First-principles data

When one impact of a neutral 35 eV Ar atom on clean TiN(100) surface (at normal incidence, aiming point 0.1 Å from the center of the largest gap between surface atoms, line of incidence 1.40 and 1.58 Å from two surface N atoms, substrate at 0 K, depths relative to the highest substrate atom, positive into the substrate) is calculated with r2SCAN molecular dynamics (remark: one trajectory, not a mean), the kinetic energy of the slab (at 29.8 fs) is 7.44 eV, the kinetic energy of the slab (at 52.6 fs) is 11.89 eV, the kinetic energy of the slab (at 117.1 fs) is 9.25 eV, the kinetic energy of the slab (at 147.1 fs) is 13.77 eV, the kinetic energy of the slab (at 170.1 fs) is 13.61 eV and the kinetic energy of the slab (at 192.6 fs) is 8.58 eV.
We ran r2SCAN molecular dynamics on one impact of a neutral 35 eV Ar atom on GaN(0001), with three Cl for every four top Ga atoms (incident along the normal, aimed at a point 0.1 Å from the middle of the widest gap between the top atoms, on a line that passes 0.89 Å from Ga 0.1 Å below the top and 0.96 Å from N 0.7 Å below the top, slab at 0 K, depths below the host's highest atom, negative above it) (remark: one trajectory, not a mean) and found that its kinetic energy of the slab (at 33.3 fs) is 4.88 eV, its kinetic energy of the slab (at 65 fs) is 15.80 eV, its kinetic energy of the slab (at 123.8 fs) is 9.18 eV, its kinetic energy of the slab (at 181.5 fs) is 13.56 eV, its kinetic energy of the slab (at 219.3 fs) is 15.33 eV and its kinetic energy of the slab (at 260.6 fs) is 13.02 eV.